When Ga2GeSe (space group I-42d) is calculated with r²SCAN, the highest principal lattice thermal conductivity (LTC) at 300 K from an r2SCAN phonon BTE calculation is 9.92 W/m-K.

We ran r²SCAN on tetragonal ZnCdMg$_{30}$O$_{32}$ (space group P4/mmm, tetragonal) and found that its highest principal lattice thermal conductivity (LTC) at 300 K from an r2SCAN phonon BTE calculation is 21.62 W/m-K.

We ran r2SCAN+rVV10 on tetragonal ZnBaCl$_4$ (space group I4$_1$/a, tetragonal) (temperature: 300) and found that its highest principal lattice thermal conductivity (LTC) at 300 K from an r2SCAN phonon BTE calculation is 1.07 W/m-K, its average lattice thermal conductivity κ$_L$ at 300 K without isotope scattering (Boltzmann transport equation, r2SCAN) is 1.00 W/m-K, its τ$_{4ph}$⁻¹/τ$_{tot}$⁻¹ for heat-carrying modes (r2SCAN-BTE, T = 300 K) is 17.0 %, its phonon mean free path at 50% cumulative lattice thermal conductivity at 300 K (BTE, r2SCAN) is 16.7 nm, its r2SCAN phonon thermal conductivity in the a direction at 300 K from Boltzmann transport theory is 1.07 W/m-K and its κ$_{ph}$(300 K) parallel to b from the Peierls–Boltzmann equation at the r²SCAN level is 1.07 W/m-K.

We ran r2SCAN+rVV10 on tetragonal SnIn$_2$MgAs$_4$ (space group I$\bar{4}$2m, tetragonal) and found that its highest principal lattice thermal conductivity (LTC) at 300 K from an r2SCAN phonon BTE calculation is 12.66 W/m-K.

When monoclinic gallium tantalate (space group C2/m, monoclinic) is calculated with r²SCAN, the highest principal lattice thermal conductivity (LTC) at 300 K from an r2SCAN phonon BTE calculation is 11.54 W/m-K.

We ran r²SCAN on smithsonite (zinc carbonate) and found that its highest principal lattice thermal conductivity (LTC) at 300 K from an r2SCAN phonon BTE calculation is 5.47 W/m-K.

We ran r²SCAN on ternary skutterudite Ge$_3$Ir$_2$S$_3$ (space group R$\bar{3}$, rhombohedral) and found that its highest principal lattice thermal conductivity (LTC) at 300 K from an r2SCAN phonon BTE calculation is 14.63 W/m-K.

We ran r²SCAN on Cu2MgSnSe4 (space group I-4) and found that its highest principal lattice thermal conductivity (LTC) at 300 K from an r2SCAN phonon BTE calculation is 4.71 W/m-K.

We ran r²SCAN on tetragonal InZn$_2$AgTe$_4$ (space group I$\bar{4}$, tetragonal) (temperature: 300) and found that its highest principal lattice thermal conductivity (LTC) at 300 K from an r2SCAN phonon BTE calculation is 3.79 W/m-K, its average lattice thermal conductivity κ$_L$ at 300 K without isotope scattering (Boltzmann transport equation, r2SCAN) is 3.80 W/m-K, its τ$_{4ph}$⁻¹/τ$_{tot}$⁻¹ for heat-carrying modes (r2SCAN-BTE, T = 300 K) is 22.5 %, its phonon mean free path at 50% cumulative lattice thermal conductivity at 300 K (BTE, r2SCAN) is 144.6 nm, its r2SCAN phonon thermal conductivity in the a direction at 300 K from Boltzmann transport theory is 3.79 W/m-K and its κ$_{ph}$(300 K) parallel to b from the Peierls–Boltzmann equation at the r²SCAN level is 3.79 W/m-K.

We ran r2SCAN+rVV10 on monoclinic ScBiSr$_2$O$_6$ (space group P2$_1$/c, monoclinic) and found that its highest principal lattice thermal conductivity (LTC) at 300 K from an r2SCAN phonon BTE calculation is 4.07 W/m-K.

When orthorhombic AlY$_3$S$_6$ (space group Pnnm, orthorhombic) is calculated with r²SCAN, the highest principal lattice thermal conductivity (LTC) at 300 K from an r2SCAN phonon BTE calculation is 1.73 W/m-K.

When Ca2BiO2(AsO4) (space group Cmc21) is calculated with r²SCAN, the highest principal lattice thermal conductivity (LTC) at 300 K from an r2SCAN phonon BTE calculation is 2.62 W/m-K.

We ran r²SCAN on hexagonal BeLiSb (space group P6$_3$mc, hexagonal) and found that its highest principal lattice thermal conductivity (LTC) at 300 K from an r2SCAN phonon BTE calculation is 10.53 W/m-K and its κ$_L$(isotopically pure)/κ$_L$(natural) − 1 (r2SCAN, 300 K) is 1.8 %.

When tetragonal Zn$_2$AsI (space group I$\bar{4}$2d, tetragonal) is calculated with r²SCAN, the highest principal lattice thermal conductivity (LTC) at 300 K from an r2SCAN phonon BTE calculation is 0.97 W/m-K.

We ran r²SCAN on trigonal ordered Cd$_{0.2}$Zn$_{0.8}$Te (space group P3m1, trigonal) and found that its highest principal lattice thermal conductivity (LTC) at 300 K from an r2SCAN phonon BTE calculation is 7.32 W/m-K.

When monoclinic strontium orthogermanate (space group P2$_1$/c, monoclinic) is calculated with r²SCAN, the highest principal lattice thermal conductivity (LTC) at 300 K from an r2SCAN phonon BTE calculation is 2.49 W/m-K.